Computed values

Compound	Symmetry	Theory	D_calc [g/cc]	Energy relative to competing phases [meV per atom]
Li2CrO3	R3m, No. 160	r2SCAN+U	3.74	153